## AlInP₂ in P4̄m2, Na interstitial
r²SCAN with HSE06 band edges results
remark: a lower state may be missing
maximum stable charge state: 1 e
minimum stable charge state: 0.00 e

## MgZnSe2 in P-4m2, Er on Zn's site, an ordered alloy
r²SCAN+rVV10 with HSE06 band edges results
remark: this method missed its lab check
maximum stable charge state: 1 e
minimum stable charge state: 0.00 e

## Al₇GaN₈ in Cm, Ag on the Al site, an ordered alloy, on the 2a site with 4 N neighbours at a mean 1.90 Å
HSE results
maximum stable charge state: 1 e
minimum stable charge state: -2 e

## rhombohedral BaO₃Ti, Er on the Ba site
r²SCAN with HSE06 band edges results
remark: a further charge may be stable; this method missed its lab check
maximum stable charge state: 1 e
minimum stable charge state: 0.00 e

## CN₄Si₂ in Aea2, Ta interstitial
HSE results
remark: a lower state may be missing; a charge may not be stable; a further charge may be stable; the carriers may be the host's own; this method missed its lab check
maximum stable charge state: 4 e

## rhombohedral MoS₂, Ag on the Mo site
HSE results
maximum stable charge state: 0.00 e

## AsIn₄P₃ in P4̄3m, Te on the P site, an ordered alloy
HSE results
remark: this method missed its lab check
maximum stable charge state: 1 e
minimum stable charge state: 0.00 e

## AlAs₄In₃ in P4̄3m, Sr on the Al site, an ordered alloy
DD-RSH-CAM results
remark: a further charge may be stable; this method missed its lab check
maximum stable charge state: 0.00 e
minimum stable charge state: -1 e